DFT results

Compound & Space group & Case & Theory & Result \\
\hline
Sr4Au3Sb & I4/mmm & +1% biaxial strain in the (001) plane & GGA-PBEsol & calculated energy band gap 0.00 eV \\
RuAg$_2$Br$_6$ & R-3, #148 & - & PBEsol+DMFT & maximum long-time d-shell magnetic moment in the paramagnetic phase 1.610 Bohr magnetons; largest instantaneous d-shell magnetic moment 2.057 Bohr magnetons \\
Ta$_2$HfGe$_2$ & P4/mbm, #127 & under uniaxial strain of -1% in the [110] direction & GGA-PBEsol & electronic DOS in a window of about ±0.2 eV centered on the Fermi energy 0.263 states/eV per atom; E(ε) − E(0) 1.325 meV/atom; applied uniaxial stress (σ > 0 for tension) -2.538 GPa \\
TiCr2NbO8 & C222 & at 4.5 GPa & r²SCAN & cell volume per atom 11.2 A^3/atom \\
Nb$_3$V$_5$ & P4/mmm, #123 & - & r²SCAN & theoretical density 7.331 g/cm^3; mean nearest-neighbour (NN) spacing 2.651 Å; a-axis length 3.100 Å; c lattice constant 12.57 Å; ⟨d⟩ from the Nb site to its 8 NNs 2.738 Å \\
Ta$_6$C & P-31m, #162 & - & HSEsol & lowest optical phonon frequency at Γ (imaginary shown as negative) 10.61 cm⁻¹ \\
cubic TiBaO$_3$ & - & - & RPA@r2SCAN & ΔE relative to Amm2 10.12 meV/atom \\
Be3N2 & P63/mmc & +3% biaxial strain in the (0001) plane & optB88-vdW & m$_h$* (harmonic average over directions) 0.806 m_e; E(ε) − E(0) 20.10 meV/atom; average in-plane stress (σ$_{xx}$ + σ$_{yy}$)/2 (tensile > 0) 14.88 GPa \\